Calculated properties

free-standing (112) slab of tetragonal (P42/nmc) Hf0.5Zr0.5O2 with 8 cation layers, 1 HCl adsorbed on each side of the slab per 37 Å² cell, Hf and Zr on alternating planes, indexed to a 3.6 × 3.6 × 5.2 Å bulk cell / r²SCAN+rVV10 (remark: not checked against measurements; it may have no barrier to the lower form; sensitive to the arrangement of H; only metastable) / ⟨d_bond⟩ in cation layer 7 from the higher-E_vac face 2.107 angstrom / ⟨d_bond⟩ in cation layer 8 from the higher-E_vac face 2.123 angstrom
unsupported 10-cation-layer slab model of the rutile (P42/mnm) TiO2 (001) surface, 2×2 supercell (84 Å²), on top and bottom faces alike 2 sets each of 3 O replaced by 2 N / r²SCAN+rVV10 (remark: not checked against measurements) / ⟨d_bond⟩ in cation layer 7 from the higher-E_vac face 1.937 angstrom / ⟨d_bond⟩ in cation layer 8 from the higher-E_vac face 1.947 angstrom / ⟨d_bond⟩ in cation layer 9 from the higher-E_vac face 1.916 angstrom / ⟨d_bond⟩ in cation layer 10 from the higher-E_vac face 1.868 angstrom